Computed values

- monoclinic SrN2H4 in #14: r2SCAN V_zz(Sr) -3.47 ×10²¹ V/m², Sr-site field-gradient asymmetry parameter 0.09, magnitude of e²qQ/h at the Sr site 25.6 MHz, highest-frequency Sr NQR line 4.26 MHz
- ZnF2·2H2O in C2/m: r²SCAN+rVV10 shifted to the HSE06 gap direct-transition absorption onset at α = 1 × 10⁴ cm⁻¹ 7.13 eV, computed optical absorption onset relative to E_g 0.37 eV, direct-transition absorption onset at α = 10 × 10⁴ cm⁻¹ 8.79 eV, direct contribution to the absorption coefficient at 589 nm 0.00 per μm, theoretical maximum power conversion efficiency of a 0.5 μm thick solar cell from direct absorption 0.0 %
- hexagonal Zn2CuIrBa4 in #187: r²SCAN+rVV10 Fermi-level density of states 0.58 per eV per atom
- FrBaNbS4 in P21/m: r²SCAN+rVV10 computed bandgap 2.6 eV
- triclinic PtNa6F12 in #2: HSE06 computed bandgap 2.1 eV
- Sr3Al11 in Immm: r2SCAN average atomic basin volume of strontium from Bader analysis 18.8 Å³, average atomic basin volume of aluminum from Bader analysis 22.6 Å³
- orthorhombic Al16Pd9Sr2 in #71: r2SCAN real part of the dielectric constant at a wavelength of 633 nm -8.8, imaginary permittivity ε″ at 633 nm 12
- monoclinic VCa2BaF8 in #10: r²SCAN+U local magnetic moment on V 2.33 μB